We ran r²SCAN on fcc Rh(111) slab with one F adsorbate atom per surface supercell (100 Å² surface cell) and found that its average Rh–F bond length between deposited atoms and the substrate is 2.23 Å.